Task: estimate the r²SCAN+U result for La₃VO₆ (lanthanum vanadium oxide) in Cmc2₁, no. 36.
Answer: site-averaged V spin moment (incl. induced contributions) 2 Bohr magnetons

Q: What does r2SCAN meta-GGA give for intermetallic La₂CoGa₄Sn₂ in I4/mmm, no. 139?
A: The E_form is -0.5 eV atom⁻¹.

Task: estimate the r²SCAN+U result for MnPtO4 in P21/c.
Answer: V/N 10 Å³ per atom

Q: What does r2SCAN meta-GGA give for Hf2AuAl3 in R-3m?
A: The worst-axis ρ0λ is 17.6 ×10⁻¹⁶ Ω m² and the charge-current spin polarization Pj is -12 %.

Task: estimate the r2SCAN meta-GGA result for intermetallic Ca₂IrAl₃ in P6₃/mmc, no. 194.
Answer: 5d-projected electron count per Ir site in the occupied bands 8.3, barycentre of the filled part of the Ir 5d band referenced to the Fermi energy -2.54 eV, 3p-projected electron count per Al site in the occupied bands 2.6 and barycentre of the filled part of the Al 3p band referenced to the Fermi energy -2.72 eV

Q: What does r2SCAN meta-GGA give for intermetallic Hf₆RuBi₂ in P-62m, no. 189?
A: The G is 57.5 GPa, the Young's modulus E is 149 GPa, the Poisson ratio (ν) is 0.30, the calculated density is 13.4 g cm⁻³, the inverse volume compressibility is 122 GPa and the universal elastic anisotropy index is 0.39.

Q: What does r2SCAN meta-GGA give for Fe₃Ba₄S₆F₄ in Pnma, no. 62?
A: The 2p-projected electron count per F site in the occupied bands is 5.8 and the occupied F 2p band centre relative to the VBM is -4.22 eV.

Task: estimate the r2SCAN meta-GGA result for ScHfRhIr in F-43m.
Answer: free-carrier plasma frequency 5.57 eV, root-mean-square Fermi velocity 5.84 ×10⁵ m/s and bulk resistivity × electron mean free path 9.82 ×10⁻¹⁶ Ω m²